r2SCAN+rVV10 gives Sn2ZnSiO5 (space group P1) a mass per unit volume of 5.06 g/cm3, an energy above the convex hull of competing phases of 70 meV per atom and an atomisation energy per atom of 5.06 eV per atom.
r²SCAN gives CoVScB6 (space group P2/m) a mass per unit volume of 4.85 g/cm3, an energy above the convex hull of competing phases of 61 meV per atom, an atomisation energy per atom of 6.25 eV per atom and a Fermi-level density of states of 0.33 per eV per atom.
r2SCAN+rVV10 gives AgSbSe (space group P-1) a mass per unit volume of 6.43 g/cm3, an energy above the convex hull of competing phases of 77 meV per atom, an atomisation energy per atom of 2.97 eV per atom and a Fermi-level density of states of 0.01 per eV per atom.
r²SCAN predicts that Ba2WS5 (space group C2/m) has a mass per unit volume of 4.59 g/cm3, an energy above the convex hull of competing phases of 142 meV per atom and an atomisation energy per atom of 4.78 eV per atom.
r²SCAN gives calcium diiodide (space group P4_2/mnm) a mass per unit volume of 3.80 g/cm3, an energy above the convex hull of competing phases of 40 meV per atom and an atomisation energy per atom of 3.36 eV per atom. In the lab, CaI2 (P-3m1) shows a density of 3956 kg/m³ (298 K) and a cohesive energy of 221.3 kcal/mol.
r²SCAN predicts that GaFe9Lu2 (space group P-6m2) has a mass per unit volume of 8.71 g/cm3, an energy above the convex hull of competing phases of 81 meV per atom, an atomisation energy per atom of 4.52 eV per atom and a Fermi-level density of states of 0.50 per eV per atom.
r2SCAN+U+rVV10 gives CoCO3F (space group P-1) a mass per unit volume of 3.36 g/cm3 and an energy above the convex hull of competing phases of 24 meV per atom.
r²SCAN predicts that HfCaO (space group Cm) has a mass per unit volume of 7.59 g/cm3, an energy above the convex hull of competing phases of 57 meV per atom, an atomisation energy per atom of 5.85 eV per atom and a Fermi-level density of states of 0.24 per eV per atom.
r2SCAN+rVV10 gives InCuAsO5 (space group P4/nmm) a mass per unit volume of 5.42 g/cm3, an energy above the convex hull of competing phases of 310 meV per atom, an atomisation energy per atom of 4.15 eV per atom and a Fermi-level density of states of 0.21 per eV per atom.
r2SCAN+rVV10 predicts that GeNb2MoO10 (space group P-4) has a mass per unit volume of 4.70 g/cm3, an energy above the convex hull of competing phases of 78 meV per atom and an atomisation energy per atom of 6.09 eV per atom.
r2SCAN+rVV10 predicts that MgGaAt5 (space group C2/m) has a mass per unit volume of 7.06 g/cm3 and an energy above the convex hull of competing phases of 83 meV per atom.
r2SCAN+rVV10 gives barium dichloride (space group I4_1/amd) a mass per unit volume of 2.60 g/cm3, an energy above the convex hull of competing phases of 188 meV per atom and an atomisation energy per atom of 4.46 eV per atom. Measurements on BaCl2 (Pnma) find a cohesive energy of 305.5 kcal/mol. Measurements on BaCl2 (orthorhombic C23, Pnma) find a density of 3.888 g/cm³.
r2SCAN+rVV10 predicts that SnCuOF7 (space group P-1) has a mass per unit volume of 4.37 g/cm3, an energy above the convex hull of competing phases of 20 meV per atom and an atomisation energy per atom of 3.67 eV per atom.
r2SCAN+rVV10 gives NiHgSe2 (space group I4/mcm) a mass per unit volume of 7.99 g/cm3, an energy above the convex hull of competing phases of 216 meV per atom, an atomisation energy per atom of 2.87 eV per atom and a Fermi-level density of states of 0.43 per eV per atom.
r²SCAN predicts that RbBC8 (space group P-62m) has a mass per unit volume of 2.26 g/cm3, an energy above the convex hull of competing phases of 20 meV per atom and an atomisation energy per atom of 6.88 eV per atom.
r2SCAN+rVV10 predicts that GaSn3S7 (space group P-1) (no spin) has a mass per unit volume of 4.32 g/cm3 and an atomisation energy per atom of 3.70 eV per atom.
r²SCAN gives LaScHfO5 (space group Cc) a mass per unit volume of 6.70 g/cm3, an energy above the convex hull of competing phases of 249 meV per atom and an atomisation energy per atom of 7.17 eV per atom.
r2SCAN+U predicts that vanadium(IV) oxide (space group I4_1/amd) has a mass per unit volume of 4.19 g/cm3. As measured, VO2 (P21/c) has a density of 4.65 g/cm³ (specific gravity).
r²SCAN gives CsFeMoO5 (space group Pna21) a mass per unit volume of 4.35 g/cm3, an energy above the convex hull of competing phases of 60 meV per atom and an atomisation energy per atom of 5.16 eV per atom.
r²SCAN predicts that InNd2Ge2 (space group P4/mbm) has a mass per unit volume of 7.34 g/cm3, an energy above the convex hull of competing phases of -24 meV per atom and a Fermi-level density of states of 0.41 per eV per atom.
r2SCAN+U+rVV10 gives AgFeO4Se (space group P-1) a mass per unit volume of 5.46 g/cm3 and an energy above the convex hull of competing phases of 97 meV per atom.
r2SCAN+U predicts that Li5Fe3P4O16 (space group P2_1/c) has a mass per unit volume of 3.34 g/cm3 and an energy above the convex hull of competing phases of 22 meV per atom.
r²SCAN predicts that Be4W3B4 (space group I4/mmm) has a mass per unit volume of 10.71 g/cm3, an energy above the convex hull of competing phases of 73 meV per atom, an atomisation energy per atom of 6.03 eV per atom and a Fermi-level density of states of 0.27 per eV per atom.
r²SCAN predicts that TaHfGa2N5 (space group Pm) has a mass per unit volume of 9.13 g/cm3, an energy above the convex hull of competing phases of 71 meV per atom and an atomisation energy per atom of 5.96 eV per atom.
r2SCAN+U gives TiGaScO5 (space group Pnma) (no spin) a mass per unit volume of 4.27 g/cm3.
r²SCAN gives HfFeB2 (space group Pnma) a mass per unit volume of 10.37 g/cm3, an energy above the convex hull of competing phases of 161 meV per atom, an atomisation energy per atom of 6.49 eV per atom and a Fermi-level density of states of 0.17 per eV per atom.
r²SCAN predicts that MnFeSi (space group Pnma) (no spin) has a mass per unit volume of 7.04 g/cm3, an atomisation energy per atom of 4.06 eV per atom and a Fermi-level density of states of 1.51 per eV per atom.
r²SCAN gives MoY3N5 (space group P4/nmm) a mass per unit volume of 5.21 g/cm3, an energy above the convex hull of competing phases of 40 meV per atom and an atomisation energy per atom of 6.11 eV per atom.
r²SCAN predicts that Zn2HfMg (space group Fm-3m) has a mass per unit volume of 8.09 g/cm3, an energy above the convex hull of competing phases of 64 meV per atom, an atomisation energy per atom of 2.91 eV per atom and a Fermi-level density of states of 0.24 per eV per atom.
r²SCAN predicts that InAgI4 (space group I-4) has a mass per unit volume of 4.67 g/cm3 and an atomisation energy per atom of 2.26 eV per atom.
r²SCAN predicts that spinel Sn3N4 (space group Fd-3m) has a mass per unit volume of 7.42 g/cm3, an energy above the convex hull of competing phases of 89 meV per atom and an atomisation energy per atom of 4.05 eV per atom. As measured, it has a density of 7.42 g/cm³ (γ, spinel).
r2SCAN+rVV10 predicts that ordered CdTe0.25Se0.75 (space group Pmm2) has a mass per unit volume of 5.66 g/cm3, an energy above the convex hull of competing phases of 8 meV per atom and an atomisation energy per atom of 2.66 eV per atom.